PBE run on SnSi₃Ge₄ in I-42m, neutral Ge self-interstitial, pure-element reservoirs, 32-atom supercell (remark: doubtful: it includes the strain energy of another functional's geometry) finished: ΔE_f = 3.8 eV
AM05 run on MoS₂, neutral Mo-on-S antisite in a sheet, 36-atom supercell, Mo-rich conditions (remark: doubtful: it includes the strain energy of another functional's geometry) finished: ΔE_f = 4.4 eV
SevenNet-l3i5 (machine-learned potential) run on Al₂SeS in P-6m2, neutral S-site vacancy, pure-element reservoirs, 32-atom supercell (remark: doubtful: it includes the strain energy of another functional's geometry) finished: ΔE_f = 3.7 eV
PBE+D3(BJ) run on TaMo3S6Se2 in Imm2, neutral Se vacancy, 24-atom cell, from the pure elements finished: ΔE_f = 3.0 eV
LDA run on In₃GaPSb₃ in Amm2, neutral Ga-site vacancy, pure-element reservoirs, 32-atom supercell (remark: doubtful: it includes the strain energy of another functional's geometry) finished: ΔE_f = 2.2 eV
PBE run on rock-salt SrSe in Fm-3m, neutral Se self-interstitial, 32-atom supercell, Se-rich conditions finished: ΔE_f = 1.9 eV
PET-OMAD-S (machine-learned potential) run on W₂Mo₂S₇Te in Cm, neutral Mo self-interstitial, pure-element reservoirs, 24-atom supercell (remark: doubtful: it includes the strain energy of another functional's geometry) finished: ΔE_f = 1.4 eV
SevenNet-0 (machine-learned potential) run on MnS in I-4m2, neutral N in an interstitial position, 32-atom supercell, Mn-rich conditions (remark: doubtful) finished: ΔE_f = 0.7 eV
PBE+D3 run on β-Si₃N₄ in P6₃/m, neutral Si-site vacancy, 28-atom supercell, Si-rich conditions (remark: doubtful: it includes the strain energy of another functional's geometry) finished: ΔE_f = 11.2 eV
r2SCAN run on cubic SrF₂ in Fm-3m, neutral Sr-site vacancy, 24-atom supercell, F-rich conditions finished: ΔE_f = 2.4 eV
r2SCAN run on Al3V3C4O4 in Pm, neutral V vacancy (next to 2 C and 3 O), 28-atom cell, from the pure elements (remark: doubtful: it includes the strain energy of another functional's geometry) finished: ΔE_f = 1.2 eV
LDA run on SnGe7SSe7 in Pm, neutral Ge interstitial, 32-atom cell, from the pure elements (remark: doubtful: it includes the strain energy of another functional's geometry) finished: ΔE_f = 1.1 eV
SevenNet-0 (machine-learned potential) run on Hf₃ZrN₄ in Cmmm, neutral Zr-site vacancy, +0.75% equibiaxial strain in (001) ∥ cubic {110}, supercell size: 32 atoms, pure elemental reservoirs finished: ΔE_f = 2.1 eV
MACE-MPA-0 (machine-learned potential) run on HgMgS₂ in P3m1, neutral Hg-on-Mg antisite, pure-element reservoirs, 36-atom supercell finished: ΔE_f = 2.6 eV
PBE run on orthorhombic perovskite KNbO₃, neutral O-site vacancy (6-fold site), pure-element reservoirs, 30-atom supercell finished: ΔE_f = 5.2 eV
RPBE run on ScIn₃O₆ in R3, neutral Sc self-interstitial, pure-element reservoirs, 30-atom supercell (remark: doubtful: it includes the strain energy of another functional's geometry) finished: ΔE_f = 0.9 eV
PBEsol run on Li16Nb2N8O in R-3, neutral N interstitial, 27-atom cell, from the pure elements (remark: doubtful: it includes the strain energy of another functional's geometry) finished: ΔE_f = 1.5 eV
PBEsol run on Ge5Si3 in P3m1, neutral Ge-on-Si antisite (site 2 of 3), 32-atom cell, Ge-rich finished: ΔE_f = 0.1 eV
GFN1-xTB (tight binding) run on diamond-cubic Ge in Fd-3m, neutral Ge vacancy, 32-atom cell, from the pure elements finished: ΔE_f = 1.1 eV [experiment: Ge (Fd-3m): vacancy formation energy = 2 eV (quenching)]
PBEsol+D3(BJ) run on Cs₂LiGaF₆ in P-3m1, neutral F-site vacancy, pure-element reservoirs, 30-atom supercell (remark: doubtful: it includes the strain energy of another functional's geometry) finished: ΔE_f = 5.7 eV
rev-vdW-DF2 run on Sb₄SSe₃Te₂ in P1, neutral Se-site vacancy (site 3 of 3), pure-element reservoirs, 30-atom supercell finished: ΔE_f = 1.7 eV
PBE run on Zn2SSe in R3m, neutral Zn vacancy (next to 1 S and 3 Se), 28-atom cell, from the pure elements (remark: doubtful: it includes the strain energy of another functional's geometry) finished: ΔE_f = 3.1 eV
PBEsol run on Ga₂Al₂N₃P in P3m1, neutral P-site vacancy, pure-element reservoirs, 32-atom supercell finished: ΔE_f = 0.1 eV
LDA run on ZrTiVN₃ in P3m1, neutral N-site vacancy (next to 3 V and 3 Zr), pure-element reservoirs, 24-atom supercell (remark: doubtful: it includes the strain energy of another functional's geometry) finished: ΔE_f = 3.2 eV
r2SCAN run on Na₂CdPb in F-43m, neutral Pb-on-Cd antisite, pure-element reservoirs, 32-atom supercell finished: ΔE_f = 0.4 eV
MACE-MPA-0 (machine-learned potential) run on Ge7Si in R3m, neutral Ge vacancy (site 4 of 7), 32-atom cell, Ge-rich finished: ΔE_f = 1.7 eV
r²SCAN+D4 run on Ag₉InGaBi in P3, neutral Ag-site vacancy (next to 8 Ag, 1 Bi, 1 Ga and 2 In), pure-element reservoirs, 36-atom supercell (remark: doubtful: it includes the strain energy of another functional's geometry) finished: ΔE_f = 0.7 eV
MACE-MPA-0+D3(BJ) (machine-learned potential) run on In₂AsSb in P3m1, neutral Sb-site vacancy, in-plane strain: +1% biaxial, plane: (0001), cell size: 36 atoms, μ_i = μ_i(pure element) finished: ΔE_f = 1.9 eV
PBEsol run on W2MoGe2Si4 in Cm, neutral Mo-on-Ge antisite (next to 3 Ge, 3 Mo, 2 Si and 2 W), 27-atom cell, from the pure elements finished: ΔE_f = 2.6 eV
PBE run on Y-123 (YBa₂Cu₃O₇), neutral Ba-site vacancy, pure-element reservoirs, 26-atom supercell finished: ΔE_f = 7.2 eV
r2SCAN run on Ba₃CaH₈ in Pm-3m, neutral H-site vacancy, pure-element reservoirs, 48-atom supercell (remark: doubtful: it includes the strain energy of another functional's geometry) finished: ΔE_f = 0.3 eV
SevenNet-0 (machine-learned potential) run on Li₂CdPd in Fm-3m, neutral Li-site vacancy, pure-element reservoirs, 32-atom supercell finished: ΔE_f = 0.7 eV